Calculated properties

DFT-r2SCAN run on tetragonal Cd3NbAu4 intermetallic (#123) finished: C33 = 144.5 GPa, C44 = 44.80 GPa, Voigt-Reuss-Hill Poisson ratio ν_VRH = 0.391, longitudinal acoustic velocity (polycrystalline average) = 3.420 km/s, speed of sound (shear waves, polycrystal) = 1.450 km/s, θD^el = 184.9 K
DFT-HSE06 run on CsIF (I4/mmm) finished: C33 = 50.89 GPa, C44 = 3.78 GPa, Voigt-Reuss-Hill Poisson ratio ν_VRH = 0.344, longitudinal acoustic velocity (polycrystalline average) = 2.416 km/s, speed of sound (shear waves, polycrystal) = 1.179 km/s, θD^el = 120.4 K
DFT-HSE06 run on trigonal Pt2ZnGa2 intermetallic (#164) finished: C33 = 285.3 GPa, C44 = 42.19 GPa, Voigt-Reuss-Hill Poisson ratio ν_VRH = 0.346, longitudinal acoustic velocity (polycrystalline average) = 4.233 km/s, speed of sound (shear waves, polycrystal) = 2.053 km/s, θD^el = 270.9 K
DFT-PBEsol run on tetragonal IrAgNi2Al4 intermetallic (#107) finished: C33 = 197.7 GPa, C44 = 99.30 GPa, Voigt-Reuss-Hill Poisson ratio ν_VRH = 0.350, longitudinal acoustic velocity (polycrystalline average) = 5.395 km/s, speed of sound (shear waves, polycrystal) = 2.593 km/s, θD^el = 366.7 K